DFT results

| compound | symmetry | system | theory | isomer shift against Ir metal (Ir) [mm/s] |
|---|---|---|---|---|
| Mg2IrB6 | Pbam | 193Ir Mössbauer spectrum | r2SCAN | 0.27 |
| Ir3PtB3 | R-3 | 193Ir Mössbauer spectrum | r2SCAN | 0.02 |
| rhombohedral Ag₆IrF₁₂ | R3̄ | recoil-free γ-ray resonance absorption by iridium-193 | r2SCAN | -1.76 |
| tetragonal Ni₁₂IrCu₃ | P4/mmm | recoil-free γ-ray resonance absorption by iridium-193 | r2SCAN | 0.86 |
| orthorhombic Fe₆Co₅Ir | Immm | recoil-free γ-ray resonance absorption by iridium-193 | r2SCAN | 0.91 |
| Y3NiIr | C2/m | 193Ir Mössbauer spectrum | r2SCAN | 2.45 |
| monoclinic La₂IrAgGa | P2₁/m | recoil-free γ-ray resonance absorption by iridium-193 | r2SCAN | 1.98 |
| tetragonal Ca₂Ni₃IrSb₄ | P4̄m2 | recoil-free γ-ray resonance absorption by iridium-193 | r2SCAN | -0.64 |